First-principles data

Calculations on Ni3Pd3AgBi [Amm2] (antiferromagnetic order between adjacent (001) planes) with PBEsol yield a density of states within about 0.4 eV of the Fermi level of 1.148 states/eV per atom, a spin polarisation near the Fermi level of -20.47 %, a largest spin moment on one atom of 0.246 μB and an energy relative to the ferromagnetic start of -2.69 meV per Ni atom.
With r2SCAN+D3(BJ), we obtain for Hf3Zr2VN6 [P3m1] (under biaxial strain of +1% in the (0001) plane) a density of states within about 0.4 eV of the Fermi level of 0.408 states/eV per atom, an energy relative to the unstrained cell of 4.359 meV/atom and a mean in-plane stress, positive in tension of 5.845 GPa.
Calculations on ZrCoGe [Pnma] (uniaxial strain ε = +2% along [010]) with HISS yield a density of states within about 0.4 eV of the Fermi level of 0.449 states/eV per atom.
Calculations on CoPd2 [Cmcm] (spiral magnetic structure, 90° turn angle) with LDA yield a density of states within about 0.4 eV of the Fermi level of 1.659 states/eV per atom, a largest spin moment on one atom of 1.760 μB and an energy relative to the parallel start of 171.1 meV per Co atom.
Calculations on Si5Ge6C [Pm] with rMS-RPBEl yield a density of states within about 0.4 eV of the Fermi level of 0.058 states/eV per atom.
Calculations on AuSeO3 [P2_1/m] with PBEsol yield a density of states within about 0.4 eV of the Fermi level of 0.366 states/eV per atom.
Calculations on Pd2AgCu3 [I4/mmm] (I4/mmm order with 56% unlike pairs) with vdW-DF yield a density of states within about 0.4 eV of the Fermi level of 0.268 states/eV per atom.
With mBEEF, we obtain for Co5Ni2Si2Ge2 [P3m1] a density of states within about 0.4 eV of the Fermi level of 0.543 states/eV per atom, a spin polarisation near the Fermi level of -16.54 % and a largest spin moment on one atom of 1.593 μB.